First-principles data

Sr2Sc2O5 (P4/mmm), -2.25% biaxial strain in the (100) plane, other dimensions held by DD-r2SCANH → calculated smallest valence-to-conduction band gap at the same k-point 4.580 eV
Zr₂HfSiC₄ (P3m1, trigonal), at p = 2.5 GPa by DFT (LDA) → calculated band-gap energy 0.62 eV
CdNi5 (P-62m) by MACE-MPA-0 (machine-learned potential) → stiffness matrix element C44 56.29 GPa, ν_VRH 0.323, aggregate compressional wave velocity V_P 4.627 km s⁻¹, shear sound speed (polycrystalline) 2.364 km s⁻¹, θ_D^el 340.0 K
MnSc₂GeO₆ (R3, rhombohedral) by DFT (PBEsol) → largest atomic spin magnetic moment 4.261 μ_B
C₅H₈F₄N₂O (C2/c, monoclinic), at p = 2 GPa by HSE06+D3(BJ) → calculated smallest valence-to-conduction band gap at the same k-point 6.414 eV
MoFeCa₂O₆ (P4/mmm, tetragonal) by DFT (r2SCAN) (remark: doubtful) → ρ 4.599 g/cm^3, mean nearest-neighbour distance 2.091 Å, a-axis lattice constant 5.513 Å, c lattice constant 3.896 Å, ⟨d_NN⟩ (Ca site, 12-fold coordination) 2.756 Å
Co3Ni3Pt2 (Pmmm) by DFT (PBEsol) → a-axis lattice constant 3.594 Å, length of lattice vector b 3.645 Å, c lattice constant 7.151 Å, ρ 13.17 g/cm^3, mean nearest-neighbour distance 2.531 Å
BeAsP (Pna2₁, orthorhombic) by hybrid DFT (HSE06) → calculated smallest valence-to-conduction band gap at the same k-point 2.365 eV, hole eff. mass (directional harmonic avg.) 0.545 m_0
CuAgSeO₄ (I4̄, tetragonal) by SCAN → electronic DOS in a window of about ±0.2 eV centered on the Fermi energy 0.327 states/eV per atom
AlGa₅Ba₅ (P6̄m2, hexagonal) by DFT (PBEsol) → electronic DOS in a window of about ±0.4 eV centered on the Fermi energy 0.633 states/eV per atom
GaCrF₆ (R3̄, rhombohedral) by PBEsol+DMFT → maximum PM-phase persistent d-shell moment 2.945 μ_B, largest instantaneous d-shell magnetic moment 3.025 μ_B
ZrLiNO (Pmmn, orthorhombic) by PET-OMAD-S (machine-learned potential) (remark: without LO-TO splitting) → highest Γ-point phonon frequency 598 cm⁻¹
ordered Ga₀.₆Al₀.₄As (I4̄m2, tetragonal), +2% biaxial strain in (001), no Poisson relaxation by PET-MAD-S 1.6 (machine-learned potential) → energy difference ΔE with respect to the unstrained lattice 8.191 meV per atom, mean in-plane stress (negative in compression) 2.766 GPa
Fr2CuF5 (P4/mmm) by mBEEF → net magnetization 0.23 μB/atom
V5RhGa2 (P-4m2) by DFT (PBEsol) (remark: doubtful: two programs disagree under PBEsol) → optical extinction coefficient at a wavelength of 589 nm 4.022, optical extinction coefficient at a wavelength of 193 nm 2.256
ordered Si₀.₅Ge₀.₄Sn₀.₁ (Imm2, orthorhombic), at p = 6 GPa by DFT (LDA) → calculated band-gap energy 0.00 eV